Calculated properties

r2SCAN predicts that BaSrHgGe (P4₂/mmc) has a density of states N(E) averaged over approximately E_F ± 0.4 eV of 0.454 states/eV per atom and an energy relative to the F-43m ordering of 72.61 meV per atom.

r2SCAN+D3(BJ) predicts that ZrSn₃TeS₇ (Pm) has a density of states N(E) averaged over approximately E_F ± 0.4 eV of 0.109 states/eV per atom.

MS-B86bl gives MnFe₃B₄ (Pmm2) a density of states N(E) averaged over approximately E_F ± 0.4 eV of 0.469 states/eV per atom, a spin polarisation in the vicinity of the Fermi level of -29.33 % and a largest on-site spin moment of 2.409 μ_B.

r2SCAN+rVV10 gives Ni2AuCuSn4 (P-3m1) a density of states N(E) averaged over approximately E_F ± 0.4 eV of 0.393 states/eV per atom.

rev-vdW-DF2 gives Nb₆MoPd (Cmmm) a density of states N(E) averaged over approximately E_F ± 0.4 eV of 0.854 states/eV per atom.

Experiment gives MnRh (tetragonal CuAu (L1_0) type, P4/mmm) an ordered moment of 2.3 μB (for Mn, 77 K, neutron diffraction). LDA gives B2 MnRh (moments aligned ↑↑↓) a density of states N(E) averaged over approximately E_F ± 0.4 eV of 1.038 states/eV per atom, a spin polarisation in the vicinity of the Fermi level of 12.70 %, a largest on-site spin moment of 3.314 μ_B and an E − E(FM start) of -3.928 meV per Mn atom.

vdW-DF2 gives Nb₆Au₇ (R-3m) a density of states N(E) averaged over approximately E_F ± 0.4 eV of 1.050 states/eV per atom.

HSEsol predicts that Ru3Ir2PdNi6 (Pmm2) (on the lattice of Fe3Ir2PdNi6) has a density of states N(E) averaged over approximately E_F ± 0.4 eV of 0.883 states/eV per atom.

PBEsol+SOC gives HoSe (I4/mmm) a density of states N(E) averaged over approximately E_F ± 0.4 eV of 2.386 states/eV per atom, a largest on-site spin moment of 3.264 μ_B and a largest orbital moment magnitude on any atom of 3.928 μ_B.

PBEsol predicts that CoZr₄N₅ (I4/m) (spin polarization neglected) has a density of states N(E) averaged over approximately E_F ± 0.4 eV of 0.602 states/eV per atom and a relative energy (reference: run with ferromagnetic initial moments) of 552.5 meV per Co atom.

OFR2 gives Zr₆IrBiSb (P-62c) a density of states N(E) averaged over approximately E_F ± 0.4 eV of 0.812 states/eV per atom.

PBEsol gives CrPt₁₂Sn₃ (P4/mmm) (lattice fixed to that of CrNi₁₂Sn₃) a density of states N(E) averaged over approximately E_F ± 0.4 eV of 0.509 states/eV per atom, a spin polarisation in the vicinity of the Fermi level of 42.47 % and a largest on-site spin moment of 2.249 μ_B.

rev-vdW-DF2 gives TaSn₃Se₈ (P3m1) (remark: doubtful: the average over energy may be far from the value at the Fermi level itself, and can even change the other way) a density of states N(E) averaged over approximately E_F ± 0.4 eV of 0.248 states/eV per atom.

MS1 predicts that TaWMo₂S₈ (Cm) has a density of states N(E) averaged over approximately E_F ± 0.4 eV of 0.250 states/eV per atom.

SCAN predicts that CrV₂WN₄ (P3m1) (P3m1 configuration, 14% heteroatomic pairs) has a density of states N(E) averaged over approximately E_F ± 0.4 eV of 0.519 states/eV per atom.

r2SCAN predicts that SnCu₂SeS₂ (C2/m) (remark: doubtful: it relaxed to a cell whose proportions differ from the given one's by over 8%) has a density of states N(E) averaged over approximately E_F ± 0.4 eV of 0.452 states/eV per atom.

PBEsol gives TiPdGe (Pnma) (external pressure of 5 GPa) a density of states N(E) averaged over approximately E_F ± 0.4 eV of 0.445 states/eV per atom.

r2SCAN+rVV10 gives Hf4NbWSe6Te6 (P1) a density of states N(E) averaged over approximately E_F ± 0.4 eV of 0.330 states/eV per atom.

HSEsol predicts that Sc₇P₃ (P6₃mc) has a density of states N(E) averaged over approximately E_F ± 0.4 eV of 0.608 states/eV per atom.

r2SCAN gives Zr₃CrAl₂C₂ (P-3m1) (lattice fixed to that of Zr₃NbAl₂C₂) a density of states N(E) averaged over approximately E_F ± 0.4 eV of 0.436 states/eV per atom, a spin polarisation in the vicinity of the Fermi level of 15.20 % and a largest on-site spin moment of 1.561 μ_B.

PBEsol predicts that LiTiPtGa (P4/nmm) has a density of states N(E) averaged over approximately E_F ± 0.4 eV of 0.449 states/eV per atom and an energy relative to the F-43m ordering of 283.7 meV per atom.

r2SCAN predicts that NpZn₃ (Pm-3m) (remark: not the ground state) has a density of states N(E) averaged over approximately E_F ± 0.4 eV of 1.389 states/eV per atom and a largest on-site spin moment of 3.714 μ_B.

PBEsol gives Zr₂MnIr₂CuAl₂ (P-4m2) (P-4m2 configuration, 100% heteroatomic pairs) a density of states N(E) averaged over approximately E_F ± 0.4 eV of 0.529 states/eV per atom.

r2SCAN gives mu-Nb6Co7 (R-3m) a density of states N(E) averaged over approximately E_F ± 0.4 eV of 1.011 states/eV per atom, a spin polarisation in the vicinity of the Fermi level of -10.55 % and a largest on-site spin moment of 1.820 μ_B.

LDA predicts that BGa₂Sb₃As₆ (P3m1) has a density of states N(E) averaged over approximately E_F ± 0.4 eV of 0.288 states/eV per atom.

BEEF-vdW gives Cr₂TiNbN₄ (P2/m) (moments aligned ↑↑↓) a density of states N(E) averaged over approximately E_F ± 0.4 eV of 0.459 states/eV per atom, a spin polarisation in the vicinity of the Fermi level of -7.85 %, a largest on-site spin moment of 2.132 μ_B and a total energy with respect to the solution started from parallel spins of 42.90 meV per Cr atom.

v2-sregTM predicts that Cr2TaWN4 (P3m1) has a density of states N(E) averaged over approximately E_F ± 0.4 eV of 0.528 states/eV per atom.

HSE06 predicts that CaPdGa (P21/c) (+2% biaxial strain in the (100) plane) has a density of states N(E) averaged over approximately E_F ± 0.4 eV of 0.306 states/eV per atom.

r2SCAN predicts that Ta₂InSe₂S₂ (Imm2) has a density of states N(E) averaged over approximately E_F ± 0.4 eV of 0.409 states/eV per atom.

AM05 predicts that CaCoGe (Pnma) (external pressure of 6 GPa) has a density of states N(E) averaged over approximately E_F ± 0.4 eV of 0.720 states/eV per atom and a H − H(P4/nmm) of 30.42 meV per atom.

PBEsol predicts that Ta₃Co₇FeAl (P3m1) has a density of states N(E) averaged over approximately E_F ± 0.4 eV of 1.187 states/eV per atom, a spin polarisation in the vicinity of the Fermi level of -5.87 % and a largest on-site spin moment of 1.074 μ_B.

vdW-DF3-opt2 predicts that Hf2NiCu3AlGa (P3m1) (at 5 GPa) has a density of states N(E) averaged over approximately E_F ± 0.4 eV of 0.428 states/eV per atom.